Relaxed structures from a DFT study of interstitial Al at the C core of the Lomer edge dislocation in SiC (F-43m)

They can include metastable forms and reference structures, such as a clean host or a free molecule. Learned potentials proposed many of the starting structures, and made any amorphous part.

The defect in the dipole's cell (AlC280Si280, charge -3), relaxed in r2SCAN:
561
Lattice="15.3561 -15.482 -1.5404 15.3562 15.482 1.5401 0 0 12.3218" pbc="T T T"
Si 15.385 -13.802 0.004
C 17.02 -12.71 0.004
C 13.987 -12.629 0.008
Si 15.764 -9.391 0.004
Si 18.843 -9.427 0.004
Si 12.747 -9.331 0.003
Si 9.728 -9.239 -0.002
C 14.28 -8.272 0.002
C 17.32 -8.3 0.004
C 20.435 -8.336 0.002
C 8.186 -8.222 0
C 11.267 -8.23 0.001
Si 6.654 -5.181 0.001
Si 9.723 -5.18 0.001
Si 12.724 -5.086 0.002
Si 15.711 -4.996 0.003
Si 18.794 -4.947 0.005
Si 21.949 -4.88 0.002
Si 25.124 -4.873 0
C 8.188 -4.191 0.001
C 5.189 -4.073 0.001
C 11.186 -4.073 0
C 14.142 -3.918 0.002
C 17.18 -3.868 0.003
C 20.295 -3.794 0.004
C 23.532 -3.768 0.002
C 26.788 -3.788 0
Si 7.049 -1.049 0.001
Si 9.332 -1.048 0
Si 4.227 -0.676 0.001
Si 12.155 -0.674 0.001
Si 1.228 -0.579 0.001
Si 15.15 -0.577 0.002
Si 18.137 -0.515 0.003
Si 28.951 -0.513 0
Si 21.039 -0.326 0.005
Al 23.552 -0.282 0.005
Si 26.056 -0.317 0.001
Si 23.519 -2.45 1.379
C 15.115 -14.895 1.539
Si 14.109 -11.553 1.548
Si 17.154 -11.619 1.545
C 15.69 -10.481 1.546
C 18.78 -10.548 1.545
C 12.695 -10.379 1.547
Si 8.187 -7.21 1.54
Si 11.269 -7.209 1.541
Si 14.285 -7.206 1.544
Si 17.324 -7.191 1.545
Si 20.431 -7.188 1.546
Si 23.54 -7.181 1.542
C 6.644 -6.197 1.542
C 9.73 -6.197 1.541
C 12.768 -6.135 1.542
C 15.777 -6.09 1.545
C 18.853 -6.073 1.546
C 21.975 -6.022 1.546
Si 8.19 -3.187 1.542
Si 5.265 -3.03 1.542
Si 11.116 -3.029 1.542
Si 14.01 -2.832 1.544
Si 17.034 -2.77 1.546
Si 20.15 -2.675 1.549
Si 26.927 -2.667 1.544
C 6.778 -2.059 1.542
C 9.599 -2.058 1.541
C 3.959 -1.762 1.541
C 12.42 -1.761 1.54
C 15.41 -1.669 1.542
C 18.455 -1.607 1.538
C 28.634 -1.603 1.535
C 21.532 -1.427 1.536
C 25.561 -1.412 1.531
Si 6.267 1.446 1.542
Si 10.119 1.442 1.54
Si 3.097 1.61 1.543
Si 13.283 1.605 1.541
Si 16.347 1.672 1.544
Si 22.19 2.042 1.524
Si 24.894 2.047 1.523
C 8.183 2.422 1.541
C 4.811 2.666 1.544
C 11.564 2.669 1.538
C 14.711 2.774 1.541
C 17.743 2.851 1.547
C 23.542 3.239 1.508
Si 6.627 5.97 1.542
Si 9.745 5.969 1.54
Si 12.885 6.053 1.539
Si 15.965 6.087 1.542
Si 18.982 6.148 1.543
Si 22 6.242 1.539
C 8.186 7.136 1.541
C 11.292 7.15 1.54
C 14.409 7.185 1.54
C 17.449 7.21 1.542
C 20.461 7.251 1.542
Si 19.01 10.393 1.541
Si 12.932 10.535 1.54
Si 16.02 10.484 1.541
C 14.553 11.617 1.541
C 17.591 11.566 1.541
Si 19.338 1.782 1.553
Si 27.747 1.791 1.552
C 20.649 3.043 1.555
C 26.436 3.047 1.554
C 23.54 -3.617 3.035
Si 15.344 -13.813 3.082
C 16.996 -12.717 3.083
C 13.944 -12.646 3.084
Si 15.762 -9.391 3.086
Si 18.841 -9.428 3.086
Si 12.744 -9.33 3.085
Si 9.724 -9.243 3.077
C 14.279 -8.272 3.085
C 17.319 -8.3 3.086
C 20.434 -8.336 3.085
C 8.186 -8.224 3.08
C 11.264 -8.233 3.08
Si 6.654 -5.181 3.083
Si 9.723 -5.18 3.082
Si 12.726 -5.086 3.083
Si 15.717 -4.994 3.086
Si 18.802 -4.945 3.086
Si 21.958 -4.835 3.066
Si 25.12 -4.832 3.062
C 8.188 -4.191 3.082
C 5.188 -4.074 3.083
C 11.188 -4.073 3.082
C 14.147 -3.918 3.084
C 17.19 -3.866 3.086
C 20.304 -3.789 3.085
C 26.782 -3.784 3.081
Si 7.045 -1.045 3.081
Si 9.336 -1.044 3.081
Si 4.203 -0.676 3.082
Si 12.179 -0.674 3.081
Si 1.165 -0.579 3.081
Si 15.212 -0.577 3.082
Si 18.3 -0.507 3.08
Si 28.785 -0.507 3.077
Si 21.468 -0.36 3.078
Si 25.614 -0.358 3.075
C 5.918 0.38 3.082
C 10.464 0.38 3.079
C 2.832 0.521 3.082
C 13.55 0.521 3.078
C 16.623 0.584 3.079
C 19.702 0.69 3.082
C 27.39 0.695 3.081
C 22.712 1.036 3.065
C 24.374 1.038 3.064
Si 8.186 3.599 3.082
Si 4.928 3.776 3.084
Si 11.446 3.777 3.08
Si 14.574 3.863 3.083
Si 17.619 3.926 3.088
Si 20.583 4.082 3.084
Si 26.501 4.086 3.083
Si 23.542 4.229 3.056
C 6.604 4.804 3.083
C 9.769 4.804 3.08
C 12.949 4.937 3.08
C 16.04 5.002 3.084
C 19.034 5.101 3.088
C 22.014 5.23 3.073
C 25.07 5.231 3.073
Si 11.293 8.298 3.083
Si 14.405 8.292 3.082
Si 17.445 8.275 3.083
Si 20.463 8.272 3.082
C 18.962 9.347 3.083
C 12.876 9.413 3.082
C 15.954 9.394 3.083
C 9.75 9.466 3.083
Si 14.699 12.716 3.083
Si 17.727 12.651 3.083
C 16.325 13.814 3.081
C 15.094 -14.901 4.622
Si 14.094 -11.563 4.622
Si 17.145 -11.623 4.623
C 18.775 -10.55 4.624
C 15.68 -10.486 4.623
C 12.682 -10.388 4.622
Si 8.188 -7.212 4.623
Si 11.267 -7.211 4.623
Si 14.288 -7.204 4.624
Si 17.328 -7.189 4.625
Si 20.439 -7.179 4.621
Si 23.541 -7.172 4.619
C 6.645 -6.198 4.623
C 9.73 -6.198 4.622
C 12.769 -6.136 4.623
C 15.781 -6.088 4.625
C 18.859 -6.069 4.626
C 21.988 -6 4.617
Si 8.19 -3.184 4.622
Si 5.258 -3.027 4.622
Si 11.123 -3.026 4.621
Si 14.03 -2.829 4.623
Si 17.076 -2.761 4.623
Si 20.232 -2.662 4.62
Si 26.85 -2.657 4.616
Si 23.536 -2.508 4.599
C 6.775 -2.057 4.622
C 9.602 -2.057 4.621
C 3.945 -1.762 4.622
C 12.434 -1.762 4.621
C 15.444 -1.67 4.621
C 18.531 -1.607 4.621
C 28.558 -1.604 4.618
C 21.74 -1.471 4.617
C 25.345 -1.468 4.615
Si 6.256 1.444 4.622
Si 10.13 1.44 4.62
Si 3.075 1.605 4.623
Si 13.305 1.6 4.62
Si 16.387 1.661 4.623
Si 19.405 1.755 4.624
Si 27.679 1.762 4.623
Si 22.247 2.055 4.613
Si 24.835 2.058 4.611
C 8.183 2.422 4.621
C 4.8 2.664 4.624
C 11.575 2.667 4.618
C 14.735 2.767 4.62
C 17.785 2.834 4.623
C 20.69 3.028 4.622
C 26.393 3.031 4.621
C 23.541 3.292 4.614
Si 6.627 5.97 4.624
Si 9.746 5.969 4.621
Si 12.887 6.053 4.621
Si 15.967 6.087 4.623
Si 18.985 6.148 4.625
Si 22.004 6.238 4.617
C 8.186 7.136 4.622
C 11.293 7.149 4.622
C 14.41 7.185 4.622
C 17.45 7.211 4.625
C 20.465 7.249 4.621
Si 19.008 10.394 4.624
Si 12.926 10.537 4.623
Si 16.015 10.486 4.623
C 14.544 11.62 4.623
C 17.587 11.566 4.623
Si 15.345 -13.813 6.161
C 16.996 -12.717 6.162
C 13.944 -12.646 6.16
Si 15.763 -9.392 6.16
Si 18.844 -9.425 6.162
Si 12.745 -9.331 6.16
Si 9.724 -9.243 6.168
C 14.279 -8.273 6.16
C 17.32 -8.3 6.162
C 20.439 -8.33 6.162
C 8.186 -8.224 6.165
C 11.264 -8.233 6.164
Si 6.653 -5.179 6.162
Si 9.725 -5.178 6.162
Si 12.73 -5.083 6.162
Si 15.725 -4.989 6.163
Si 18.813 -4.937 6.164
Si 21.964 -4.848 6.163
Si 25.117 -4.846 6.162
C 8.188 -4.19 6.162
C 5.185 -4.072 6.162
C 11.191 -4.072 6.161
C 14.154 -3.915 6.163
C 17.203 -3.86 6.164
C 20.325 -3.78 6.164
C 26.762 -3.775 6.161
C 23.542 -3.657 6.162
Si 7.043 -1.044 6.162
Si 9.338 -1.043 6.161
Si 4.195 -0.677 6.162
Si 12.187 -0.675 6.161
Si 1.149 -0.58 6.162
Si 15.229 -0.579 6.162
Si 18.329 -0.513 6.164
Si 28.757 -0.512 6.161
Si 21.527 -0.37 6.164
Si 25.553 -0.37 6.162
C 5.912 0.379 6.162
C 10.47 0.378 6.159
C 2.821 0.519 6.163
C 13.562 0.518 6.159
C 16.644 0.578 6.162
C 19.738 0.673 6.163
C 27.354 0.678 6.162
C 22.722 1.052 6.164
C 24.365 1.053 6.163
Si 8.186 3.599 6.161
Si 4.924 3.775 6.164
Si 11.45 3.776 6.159
Si 14.584 3.859 6.16
Si 17.634 3.917 6.162
Si 20.6 4.075 6.164
Si 26.483 4.078 6.162
Si 23.541 4.25 6.163
C 6.602 4.804 6.163
C 9.771 4.804 6.16
C 12.954 4.935 6.16
C 16.05 4.997 6.161
C 19.046 5.093 6.163
C 22.013 5.239 6.163
C 25.071 5.24 6.162
Si 11.287 8.305 6.158
Si 14.402 8.294 6.162
Si 17.443 8.277 6.163
Si 20.464 8.27 6.163
C 18.962 9.346 6.163
C 12.871 9.417 6.163
C 15.951 9.396 6.163
C 9.74 9.485 6.155
Si 14.656 12.725 6.16
Si 17.707 12.655 6.162
C 16.291 13.813 6.161
C 15.115 -14.895 7.704
Si 14.109 -11.554 7.696
Si 17.155 -11.619 7.7
C 15.691 -10.481 7.699
C 18.781 -10.548 7.701
C 12.695 -10.38 7.697
Si 8.188 -7.209 7.703
Si 11.27 -7.208 7.702
Si 14.288 -7.205 7.701
Si 17.328 -7.19 7.702
Si 20.439 -7.179 7.705
Si 23.541 -7.172 7.705
C 6.643 -6.197 7.702
C 9.731 -6.196 7.702
C 12.771 -6.135 7.701
C 15.781 -6.089 7.701
C 18.859 -6.069 7.701
C 21.988 -6 7.709
Si 8.19 -3.184 7.701
Si 5.258 -3.027 7.702
Si 11.123 -3.026 7.701
Si 14.03 -2.829 7.703
Si 17.077 -2.762 7.705
Si 20.231 -2.663 7.709
Si 26.85 -2.657 7.706
Si 23.538 -2.508 7.726
C 6.775 -2.057 7.701
C 9.602 -2.057 7.701
C 3.945 -1.762 7.702
C 12.434 -1.762 7.702
C 15.444 -1.67 7.703
C 18.531 -1.607 7.707
C 28.558 -1.604 7.705
C 21.74 -1.472 7.71
C 25.346 -1.468 7.71
Si 6.256 1.444 7.702
Si 10.13 1.44 7.699
Si 3.076 1.605 7.702
Si 13.305 1.6 7.699
Si 16.387 1.661 7.701
Si 19.405 1.754 7.702
Si 27.68 1.762 7.7
Si 22.248 2.055 7.715
Si 24.835 2.058 7.713
C 8.183 2.422 7.7
C 4.8 2.663 7.704
C 11.576 2.667 7.697
C 14.735 2.766 7.699
C 17.786 2.834 7.7
C 20.69 3.028 7.705
C 26.394 3.031 7.703
C 23.541 3.292 7.712
Si 6.628 5.974 7.702
Si 9.745 5.972 7.7
Si 12.886 6.055 7.698
Si 15.967 6.086 7.699
Si 18.984 6.148 7.701
Si 22.004 6.237 7.709
C 8.186 7.143 7.701
C 11.289 7.155 7.699
C 14.409 7.184 7.699
C 17.45 7.21 7.7
C 20.465 7.248 7.705
Si 19.004 10.396 7.702
Si 12.916 10.544 7.701
Si 16.007 10.491 7.702
C 14.531 11.626 7.702
C 17.58 11.569 7.702
Si 15.385 -13.802 9.239
C 17.02 -12.71 9.241
C 13.987 -12.629 9.236
Si 15.765 -9.391 9.241
Si 18.844 -9.427 9.242
Si 12.747 -9.331 9.24
Si 9.728 -9.238 9.246
C 14.281 -8.273 9.241
C 17.321 -8.3 9.242
C 20.436 -8.336 9.241
C 8.186 -8.222 9.243
C 11.268 -8.23 9.242
Si 6.653 -5.18 9.242
Si 9.724 -5.179 9.241
Si 12.727 -5.085 9.241
Si 15.717 -4.994 9.242
Si 18.802 -4.946 9.242
C 8.188 -4.191 9.241
C 5.187 -4.073 9.241
C 11.189 -4.073 9.241
C 14.148 -3.917 9.242
C 17.19 -3.867 9.242
C 20.304 -3.79 9.243
C 26.782 -3.784 9.241
Si 7.045 -1.045 9.241
Si 9.336 -1.044 9.241
Si 4.203 -0.677 9.242
Si 12.179 -0.675 9.242
Si 1.165 -0.579 9.243
Si 15.213 -0.577 9.243
Si 18.3 -0.509 9.248
Si 28.785 -0.507 9.246
Si 25.615 -0.358 9.249
C 5.918 0.38 9.243
C 10.464 0.379 9.24
C 2.832 0.521 9.244
C 13.55 0.521 9.24
C 16.623 0.584 9.244
C 19.702 0.688 9.246
C 27.391 0.695 9.242
Si 8.186 3.6 9.239
Si 4.929 3.777 9.242
Si 11.446 3.777 9.237
Si 14.575 3.863 9.237
Si 17.62 3.925 9.236
Si 20.584 4.081 9.244
Si 26.501 4.085 9.241
C 6.604 4.805 9.241
C 9.769 4.805 9.238
C 12.949 4.937 9.237
C 16.04 5.001 9.237
C 19.034 5.1 9.238
Si 11.287 8.305 9.242
Si 14.402 8.293 9.239
Si 17.443 8.275 9.24
Si 20.462 8.272 9.243
C 18.96 9.347 9.241
C 12.871 9.417 9.239
C 15.95 9.395 9.239
C 9.74 9.485 9.248
Si 14.656 12.725 9.243
Si 17.706 12.655 9.242
C 16.291 13.813 9.243
Si 21.958 -4.836 9.261
Si 25.119 -4.832 9.26
C 23.539 -3.618 9.289
Si 21.471 -0.362 9.25
C 22.713 1.035 9.263
C 24.375 1.038 9.261
Si 23.542 4.228 9.27
C 22.014 5.23 9.253
C 25.07 5.23 9.252
C 15.21 -14.885 10.783
Si 14.115 -11.551 10.783
Si 17.16 -11.617 10.783
C 15.695 -10.48 10.783
C 18.784 -10.547 10.784
C 12.698 -10.382 10.782
Si 8.188 -7.208 10.782
Si 11.27 -7.208 10.782
Si 14.286 -7.206 10.782
Si 17.324 -7.191 10.784
Si 20.432 -7.187 10.781
Si 23.54 -7.181 10.782
C 6.643 -6.197 10.782
C 9.731 -6.196 10.782
C 12.77 -6.135 10.782
C 15.777 -6.09 10.783
C 18.853 -6.073 10.783
C 21.975 -6.021 10.78
Si 8.19 -3.186 10.782
Si 5.264 -3.03 10.782
Si 11.116 -3.029 10.781
Si 14.01 -2.832 10.782
Si 17.032 -2.771 10.783
Si 20.154 -2.676 10.781
Si 26.928 -2.667 10.778
C 6.778 -2.059 10.781
C 9.599 -2.058 10.781
C 3.959 -1.762 10.783
C 12.42 -1.761 10.782
C 15.41 -1.669 10.783
C 18.456 -1.607 10.79
C 28.635 -1.603 10.787
C 21.537 -1.431 10.793
C 25.563 -1.41 10.794
Si 6.267 1.446 10.782
Si 10.119 1.442 10.779
Si 3.097 1.61 10.782
Si 13.284 1.605 10.779
Si 16.347 1.672 10.78
Si 19.339 1.782 10.774
Si 27.747 1.791 10.771
Si 22.191 2.041 10.805
Si 24.894 2.046 10.803
C 8.184 2.422 10.779
C 4.812 2.666 10.783
C 11.564 2.669 10.777
C 14.711 2.774 10.778
C 17.743 2.851 10.777
C 20.65 3.042 10.772
C 26.436 3.046 10.77
C 23.542 3.238 10.818
Si 6.628 5.971 10.782
Si 9.745 5.969 10.779
Si 12.885 6.053 10.778
Si 15.964 6.087 10.779
Si 18.982 6.147 10.781
Si 22 6.242 10.787
C 8.186 7.137 10.781
C 11.292 7.149 10.778
C 14.408 7.185 10.779
C 17.448 7.21 10.781
C 20.461 7.251 10.783
Si 19.007 10.394 10.781
Si 12.925 10.537 10.78
Si 16.014 10.486 10.779
C 14.544 11.619 10.779
C 17.586 11.566 10.781
Si 23.505 -2.45 10.946
C 5.933 0.382 12.323
C 10.449 0.381 12.32
C 2.869 0.525 12.324
C 13.514 0.525 12.32
C 16.528 0.594 12.323
C 19.445 0.71 12.323
C 27.651 0.719 12.323
C 22.174 1.037 12.326
C 24.921 1.044 12.324
Si 8.186 3.599 12.321
Si 4.932 3.777 12.324
Si 11.443 3.778 12.319
Si 14.569 3.865 12.321
Si 17.613 3.928 12.323
Si 20.582 4.079 12.324
Si 26.502 4.082 12.323
Si 23.542 4.24 12.324
C 6.605 4.804 12.323
C 9.768 4.804 12.32
C 12.946 4.938 12.319
C 16.035 5.003 12.321
C 19.032 5.099 12.323
C 22.01 5.235 12.324
C 25.074 5.236 12.323
Si 11.293 8.297 12.319
Si 14.404 8.292 12.32
Si 17.445 8.275 12.322
Si 20.461 8.272 12.323
C 18.961 9.347 12.322
C 12.875 9.413 12.32
C 15.954 9.394 12.321
C 9.75 9.465 12.32
Si 14.699 12.716 12.32
Si 17.727 12.651 12.321
C 16.325 13.814 12.323
